Computed values

- hexagonal GaN, defect pair of a fluorine dopant on a nitrogen site and a calcium dopant on a gallium site, q = +1: r²SCAN (remark: such values missed their lab check) initial-state shift in N 1s core-electron binding energy (ΔCEBE) from its perfect-crystal value, for a single atom 2.8 Å from the defect center -0.58 eV, initial-state N 1s core-level shift (CLS) in binding energy vs. pristine bulk, mean over 2 atoms 2.9 Å from the defect centre -0.69 eV, initial-state shift in N 1s core-electron binding energy (ΔCEBE) from its perfect-crystal value, for a single atom 3.0 Å from the defect center 0.80 eV, initial-state N 1s core-level shift (CLS) in binding energy vs. pristine bulk, mean over 2 atoms 3.2 Å from the defect centre 0.73 eV, initial-state N 1s core-level shift (CLS) in binding energy vs. pristine bulk, mean over 2 atoms 3.3 Å from the defect centre 0.69 eV, initial-state N 1s core-level shift (CLS) in binding energy vs. pristine bulk, mean over 2 atoms 3.6 Å from the defect centre 0.66 eV
- wurtzite AlN, defect pair of a scandium dopant on an aluminum site and a boron dopant on an aluminum site, q = 0: r²SCAN (remark: such values missed their lab check) N 1s binding energy shift from the defect-free crystal in the initial-state approximation, for one atom 3.4 Å from the defect centre (lower value of 2 site types at this distance) -0.21 eV, initial-state ΔEB(N 1s) w.r.t. perfect crystal (one atom at r = 3.4 Å from defect center, higher-valued of 2 site types at this r) 0.36 eV, initial-state shift in N 1s core-electron binding energy (ΔCEBE) from its perfect-crystal value, for a single atom 3.5 Å from the defect center -0.27 eV
- β-Si3N4, interstitial rhodium, q = -3: r²SCAN (remark: such values missed their lab check; metastable, as the same atoms form a lower defect) initial-state shift in N 1s core-electron binding energy (ΔCEBE) from its perfect-crystal value, for a single atom 4.1 Å from the defect center -2.15 eV, initial-state shift in N 1s core-electron binding energy (ΔCEBE) from its perfect-crystal value, for a single atom 5.1 Å from the defect center -1.74 eV